Simulation summary

Compound, System, Method, Remark, Result
amorphous HfO2 with 6.7 OH per nm², "SiH3Cl adsorbed, 1.19 nm² cell", transition-state theory on ωB97M-V//r2SCAN+rVV10, not checked against measurements; one patch of a glass that a learned potential made, Arrhenius activation energy of molecular desorption at 250 °C 0.53 eV; log10 of the rate constant for non-dissociative desorption in s⁻¹ at 150 °C 10.9; log10 of the rate constant for non-dissociative desorption in s⁻¹ at 250 °C 12.1; log10 of the rate constant for non-dissociative desorption in s⁻¹ at 350 °C 12.9
"SiOCH model surface of methylated a-SiO2 (2.8 Si-CH3/nm², 1.4 OH/nm²)", "bis(acetylacetonato)dicarbonylruthenium adsorbed on a full inhibitor layer of acetic acid (bound by AcOH + OH* → C2H3O2* + H2O; 0.7 per nm²), at a gas pressure of 10 Pa, in a 1.45 nm² simulation cell", transition-state theory on HSE06-D3(BJ)//r2SCAN+rVV10, not checked against measurements; crowded by its periodic images; one patch of a glass that a learned potential made; the slab may have a lower form; with estimated vibrations, "log10(equilibrium coverage) of the molecularly adsorbed species at 250 °C, as a fraction of sites and with reactions neglected -5.4"
bare W(110) surface, "reaction HfCp(NMe2)3 → C11H22HfN3* + H* (by C-H scission; HfCp(NMe2)3 = (cyclopentadienyl)tris(dimethylamido)hafnium) at a full inhibitor layer of ethanethiol (bound by EtSH → C2H5S* + ½ H2; 6.1 per nm²), at a gas pressure of 10 Pa, in a 1.48 nm² simulation cell", transition-state theory on rev-vdW-DF2//r2SCAN+rVV10, not checked against measurements; an unconfirmed saddle; with estimated vibrations, log10(k/s⁻¹) from the adsorbed state at 250 °C -19.1
clean TiN(100) surface, "diethylzinc adsorbed on a full inhibitor layer of aniline (bound by aniline → C6H6N* + ½ H2; 4.5 per nm²), less one molecule per cell,, surface cell area 1.78 nm²", r2SCAN+rVV10, not checked against measurements; its electronic state is in doubt, "molecular E_ads, negative for exothermic adsorption -1.01 eV"
bare Ru(0001) surface, "bis(ethylcyclopentadienyl)ruthenium adsorbed on a full inhibitor layer of (tert-butyl)(dimethylamino)dimethylsilane (bound by SiMe2(tBu)(NMe2) → SiC8H20N* + ½ H2; 1.9 per nm²), at a gas pressure of 10 Pa, in a 1.57 nm² simulation cell", transition-state theory on optB88-vdW//r2SCAN+rVV10, not checked against measurements; with estimated vibrations, "log10(equilibrium coverage) of the molecularly adsorbed species at 250 °C, as a fraction of sites and with reactions neglected -5.0"
bare Cu(111) surface, "reaction HfCp(NMe2)3 → Hf(C5H5)(NMe2)2* + NMe2* (HfCp(NMe2)3 = (cyclopentadienyl)tris(dimethylamido)hafnium) at a full inhibitor layer of (dimethylamino)dimethyl(octyl)silane (bound by SiMe2(nOct)(NMe2) → SiC12H28N* + ½ H2; 1.3 per nm²), surface cell area 1.48 nm²", r2SCAN+rVV10, not checked against measurements, ΔE_rxn (separated reactants → adsorbed products) 1.60 eV